First-principles data

r²SCAN predicts that Cr₂OsO₆ [P4₂/mnm] has an atomic volume of 10.1 Å3/atom. r2SCAN+U predicts that Rb₃NiO₂(O₂)₂ [P-1] has an atomic volume of 19.8 Å3/atom.